DFT results

According to HSE06 on r²SCAN geometries, an O atom (bonded to 1 Ga and 2 Zn; 3.14 Å from the defect) at interstitial H (charge -1; as a hydroxyl; nearest metals Zn at 2.4 Å, Zn at 2.5 Å, Zn at 2.6 Å, In at 3.3 Å and Ga at 3.4 Å) in low-density a-InGaZnO4 (ρ = 5.53 g/cm³) (remark: such values missed their lab check; a learned potential made the glass; it may ionize in a larger cell; metals trap two of the electrons, and in HSE06 such forms are almost never as stable as charge +1; includes a lasting rearrangement of the glass; the sign means little, as η is near 1) has a ¹⁷O quadrupolar coupling constant C_Q of -4.98 MHz.